compound, space group, system, method, remark, result
NbRhCo2, P4/mmm, -, DFT (LDA), -, D(E) averaged from about 0.2 eV below to about 0.2 eV above EF 0.838 states/eV per atom; Fermi-surface average of vF 3.217 10⁵ m/s
ordered WSe1.25Te0.75, P3m1, uniaxial [1-100] strain of -0.5%, PBE+D3(BJ), -, cell length a 3.342 Å; lattice parameter c 26.29 Å; density ρ 9.852 g/cm3; avg. NN distance rNN 2.595 Å; distance from tellurium to the closest atom in its first coordination shell 2.697 Å; distance from Te to its farthest first-shell neighbor 2.708 Å
MoReS4, P-6m2, pressurized to 4 GPa, PBE+D3(BJ), -, D(E) averaged from about 0.2 eV below to about 0.2 eV above EF 0.487 states/eV per atom
FeCoPt2, I-4m2, at the lattice parameters of FeCoNi2, DFT-PBEsol, -, computed VBM–CBM gap 0.00 eV
BaSnN3, Pm-3m, pressurized to 6 GPa, DFT (LDA), -, D(E) averaged from about 0.2 eV below to about 0.2 eV above EF 0.980 states/eV per atom
ordered Ga0.5Al0.5N, R3m, "R3m site ordering, fraction of unlike pairs = 50%", DFT-PBEsol, -, "E − E(R3m order, 38% unlike pairs) -0.527 meV/atom"
MgAg2, Immm, "-2.25% uniaxial strain along [001], other dimensions held", DFT-r2SCAN, without LO-TO splitting, maximum zone-center phonon frequency (no LO-TO splitting) 235 cm⁻¹
Ba2CaTi3O9, Cmmm, "+1.2% shear, axes [001] and [100]", MACE-MPA-0+D3(BJ) (machine-learned potential), -, energy relative to the unstrained structure 0.641 meV/atom; τ 1.384 GPa
ordered NiGe0.5Si0.5, Pmm2, -, r2SCAN+rVV10, doubtful: it includes the strain energy of another functional's geometry, formation enthalpy -0.23 eV atom⁻¹
γ-zirconium monohydride, -, pressurized to 12 GPa, DFT-PBEsol, without LO-TO splitting, maximum zone-center phonon frequency (no LO-TO splitting) 1501 cm⁻¹
TaOTe, Pmn21, pressurized to 7.5 GPa, DFT-r2SCAN, -, computed VBM–CBM gap 0.00 eV
ZrMoN2, R-3m, pressurized to 5 GPa, DFT-PBEsol, -, mean atomic volume 10.6 Å^3/atom